Calculated properties

formula; symmetry; system; functional; remark; result
Ta6WMo5; C2/m; hafnium dopant on a molybdenum site (Hf_{Mo}) (site 3 of 3), 1 out of 10; r2SCAN; -; density of states within about 0.4 eV of the Fermi level 0.790 states/eV per atom
Ga4AsP2Bi; P-42m; -; evGW@r2SCAN; -; theoretical band gap 0.61 eV
Mg2RhAl4Ge2; C2/m; neutral aluminum-site vacancy (V_{Al}), 36-atom host supercell, chemical potentials taken from the elemental phases; HSE06; doubtful: it includes the strain energy of another functional's geometry; formation energy 1.35 eV
MgCuInTe3; Cm; (010) face, 4.4 Å thick layer; HSE06; -; theoretical band gap 2.32 eV
In3Ga4PAs6; Cm; -; r2SCAN+SOC; -; formation energy -0.41 eV/atom
YNbN2; Pnma; neutral niobium-site vacancy (V_{Nb}), 32-atom supercell; OFR2; -; density of states within about 0.4 eV of the Fermi level 0.281 states/eV per atom
Hf3S2SeTe3; -; neutral sulfur-site vacancy (V_{S}) in a sheet, 36-atom host supercell, chemical potentials taken from the elemental phases; r2SCAN; -; formation energy 4.43 eV
TaSiTe; P4/nmm; sheet, 1 layer; optB88-vdW; -; theoretical band gap 0.00 eV
CaH2ZnSiO5; Cc; -; evGW@r2SCAN; -; "theoretical widest gap near the Fermi level 7.285 eV; theoretical gap between filled and empty levels 7.285 eV"
SrV2O5; Pmmn; chromium dopant on a vanadium site (Cr_{V}), 1 out of 8; PBEsol; doubtful: it relaxed to a cell whose proportions differ from the given one's by over 8%; substitution energy 1.83 eV
Be2Si2SbAs3; C2; -; evGW@r2SCAN; -; theoretical band gap 1.50 eV
MgCrO3; R-3; -; r2SCAN; -; "lattice constant a 4.976 Å; lattice constant c 13.67 Å; density 4.225 g/cm³; mean distance to the nearest neighbour 1.914 Å; shortest distance between two atoms 1.884 Å"
In4NPAs2; Pmm2; antimony dopant on a phosphorus site (Sb_{P}), 1 out of 4; r2SCAN+rVV10; doubtful: it includes the strain energy of another functional's geometry; substitution energy 0.47 eV
Mn3ZnF8; C222; neutral fluorine-site vacancy (V_{F}) (site 1 of 3), 36-atom supercell; CAM-B3LYP; "not the ground state; doubtful"; theoretical widest gap near the Fermi level 4.414 eV
V16ON; Cmmm; -; LDA; doubtful: it includes the strain energy of another functional's geometry; energy of mixing from V8O and V8N in the P42/mnm structure -0.340 meV/atom
CSi7; P-4m2; neutral silicon-site vacancy (V_{Si}) (site 1 of 4), 32-atom supercell; r2SCAN; -; density of states within about 0.4 eV of the Fermi level 0.165 states/eV per atom